DFT (r2SCAN) gives monoclinic AuLa$_5$ (Cm) an E$_f$ of -0.27 eV/atom. r2SCAN+rVV10 predicts that C6O2F4 (P21/c) has an E$_f$ of -0.79 eV/atom. DFT (r2SCAN) gives orthorhombic ZnPtIrCa$_2$ (Imm2) an E$_f$ of -0.72 eV/atom. DFT (r2SCAN) gives orthorhombic Ag$_2$PdSr$_3$ (Pnma) an E$_f$ of -0.39 eV/atom. r2SCAN+rVV10 gives CsHPo (Amm2) an E$_f$ of -0.63 eV/atom. r2SCAN+rVV10 predicts that monoclinic Sr$_2$NCl$_3$ (C2/m) has an E$_f$ of -2.30 eV/atom. DFT (r2SCAN) predicts that BaLa2IrO6(O2) (P2/m) has an E$_f$ of -2.37 eV/atom. DFT (r2SCAN) predicts that orthorhombic VAmO$_4$ (Fddd) has an E$_f$ of -3.01 eV/atom. DFT (r2SCAN) predicts that monoclinic BiTeO$_4$ (C2/c) has an E$_f$ of -1.09 eV/atom. r2SCAN+rVV10 gives rhombohedral ULa$_3$Rb$_3$Te$_8$ (R-3m) an E$_f$ of -1.56 eV/atom. DFT (r2SCAN) gives monoclinic Zn$_2$Cu$_8$Ti (C2/m) an E$_f$ of -0.06 eV/atom. DFT (r2SCAN) predicts that orthorhombic Pt$_3$V$_{12}$Si (Pmmm) has an E$_f$ of -0.50 eV/atom. DFT (r2SCAN) predicts that La2Ni3AuAs4 (P-4m2) has an E$_f$ of -0.85 eV/atom. DFT (r2SCAN) predicts that tetragonal Sn$_4$Sc$_4$La$_5$ (I4/m) has an E$_f$ of -0.68 eV/atom. DFT (r2SCAN) gives monoclinic Co$_3$Ti$_4$Zr$_2$N$_3$ (C2/c) an E$_f$ of -1.09 eV/atom. r2SCAN+rVV10 gives AuS2Cl2 (P-1) an E$_f$ of -0.28 eV/atom. When CsBr (Pm-3m) is measured, the formation enthalpy is -394.6 kJ/mol (298 K). r2SCAN+rVV10 gives rock-salt CsBr (Fm-3m) an E$_f$ of -2.02 eV/atom. r2SCAN+rVV10 predicts that Y5Sb4S (Immm) has an E$_f$ of -1.56 eV/atom. r2SCAN+rVV10 predicts that tetragonal Bi$_5$SnLa$_8$ (I-4) has an E$_f$ of -1.10 eV/atom. r2SCAN+rVV10 predicts that monoclinic DyTbNBrCl$_2$ (C2/m) has an E$_f$ of -2.41 eV/atom. DFT (r2SCAN) gives orthorhombic Al$_4$Cu$_2$Sc$_5$ (Pbam) an E$_f$ of -0.46 eV/atom. r2SCAN+U predicts that cubic Cu$_3$B$_7$O$_{13}$I boracite has an E$_f$ of -2.14 eV/atom. r2SCAN+rVV10 predicts that PbTeS3 (Pnma) has an E$_f$ of -0.26 eV/atom. DFT (r2SCAN) gives rhombohedral Cu$_2$Ni$_3$ (R-3m) an E$_f$ of 0.02 eV/atom.